Simulation summary

Compound & Space group & Method & Result \\
\hline
BaMnH2Cl8 & C2/m & r²SCAN+U+rVV10 & electron density of states mass 20 m_e; effective density of conduction states at 300 K 2.3e+21 per cm³; distance to the next conduction band of its spin 0.11 eV; hole mass 2.5 m_e; hole density of states mass 6.4 m_e; effective density of valence states at 300 K 4.1e+20 per cm³ \\
Zn$_{3}$AsI$_{2}$Cl & Pm & r²SCAN+rVV10 & electron density of states mass 0.22 m_e; effective density of conduction states at 300 K 2.6e+18 per cm³; distance to the next conduction band 1.02 eV; hole mass 0.41 m_e; hole density of states mass 1.0 m_e; effective density of valence states at 300 K 2.6e+19 per cm³ \\
IrTlH$_{2}$Cl$_{8}$ & P-1 & r²SCAN+rVV10 & electron density of states mass 7.0 m_e; effective density of conduction states at 300 K 4.7e+20 per cm³; distance to the next conduction band 1.06 eV; hole mass 3.6 m_e; hole density of states mass 5.6 m_e; effective density of valence states at 300 K 3.3e+20 per cm³ \\
Na3SmEr2Te6 & C2/m & r²SCAN+rVV10 & electron density of states mass 1.3 m_e; effective density of conduction states at 300 K 3.5e+19 per cm³; distance to the next conduction band 0.30 eV; hole mass 0.52 m_e; hole density of states mass 1.0 m_e; effective density of valence states at 300 K 2.6e+19 per cm³ \\
KTmCl4 & C2/c & r²SCAN+rVV10 & electron density of states mass 5.8 m_e; effective density of conduction states at 300 K 3.5e+20 per cm³; distance to the next conduction band 0.00 eV; hole mass 3.1 m_e; hole density of states mass 11 m_e; effective density of valence states at 300 K 8.9e+20 per cm³ \\
In$_{5}$AuSe$_{8}$ & P-42m & r²SCAN+rVV10 & electron density of states mass 0.10 m_e; effective density of conduction states at 300 K 8.5e+17 per cm³; distance to the next conduction band 1.22 eV; hole mass 1.5 m_e; hole density of states mass 5.4 m_e; effective density of valence states at 300 K 3.1e+20 per cm³ \\
Cu$_{5}$AgF$_{12}$ & P-1 & r²SCAN & electron density of states mass 9.4 m_e; effective density of conduction states at 300 K 7.3e+20 per cm³; distance to the next conduction band of its spin 0.85 eV; hole mass 8.7 m_e; hole density of states mass 6.1 m_e; effective density of valence states at 300 K 3.8e+20 per cm³ \\
UAg$_{3}$Cl$_{2}$F$_{6}$ & C2/m & r²SCAN+U & electron density of states mass 39 m_e; effective density of conduction states at 300 K 6e+21 per cm³; distance to the next conduction band of its spin 0.00 eV; distance to the conduction bottom of the other spin 0.06 eV; hole mass 2.2 m_e; hole density of states mass 2.6 m_e \\
ordered Cs$_{0.2}$Rb$_{0.8}$I & R-3m & r²SCAN+rVV10 & electron density of states mass 0.34 m_e; effective density of conduction states at 300 K 5e+18 per cm³; distance to the next conduction band 0.33 eV; hole mass 3.3 m_e; hole density of states mass 4.5 m_e; effective density of valence states at 300 K 2.4e+20 per cm³ \\
Ba5SiO4Cl6 & C2/c & r²SCAN & electron density of states mass 0.60 m_e; effective density of conduction states at 300 K 1.2e+19 per cm³; distance to the next conduction band 0.16 eV; hole mass 7.3 m_e; hole density of states mass 5.3 m_e; effective density of valence states at 300 K 3.1e+20 per cm³ \\
In$_{2}$ZnS$_{4}$ & R3m & r²SCAN+rVV10 & electron density of states mass 0.17 m_e; effective density of conduction states at 300 K 1.8e+18 per cm³; distance to the next conduction band 0.39 eV; hole mass 0.81 m_e; hole density of states mass 2.3 m_e; effective density of valence states at 300 K 8.8e+19 per cm³ \\
ZrFeKSe$_{3}$ & P2$_{1}$/m & r²SCAN+rVV10 & electron density of states mass 1.3 m_e; effective density of conduction states at 300 K 3.6e+19 per cm³; distance to the next conduction band of its spin 0.14 eV; hole mass 7.4 m_e; hole density of states mass 5.2 m_e; effective density of valence states at 300 K 2.9e+20 per cm³ \\
orthorhombic Mn1 O7 Y3 & No. 20 & r²SCAN+U & electron density of states mass 1.2 m_e; effective density of conduction states at 300 K 3.3e+19 per cm³; distance to the next conduction band of its spin 0.23 eV; distance to the conduction bottom of the other spin 1.42 eV; hole mass 3.3 m_e; hole density of states mass 3.4 m_e \\
GaZn$_{3}$AgS$_{5}$ & P1 & r²SCAN & electron density of states mass 0.20 m_e; effective density of conduction states at 300 K 2.2e+18 per cm³; distance to the next conduction band 0.89 eV; hole mass 1.7 m_e; hole density of states mass 2.1 m_e; effective density of valence states at 300 K 7.7e+19 per cm³ \\
SiH2Cl6 & C2/c & r²SCAN+rVV10 & electron density of states mass 0.76 m_e; effective density of conduction states at 300 K 1.7e+19 per cm³; distance to the next conduction band 0.49 eV; hole mass 7.7 m_e; hole density of states mass 14 m_e; effective density of valence states at 300 K 1.3e+21 per cm³ \\
C$_{16}$H$_{20}$ClNO$_{2}$ & P-1 & r²SCAN+rVV10 & electron density of states mass 6.0 m_e; effective density of conduction states at 300 K 3.7e+20 per cm³; distance to the next conduction band 0.06 eV; hole mass 12 m_e; hole density of states mass 9.5 m_e; effective density of valence states at 300 K 7.4e+20 per cm³ \\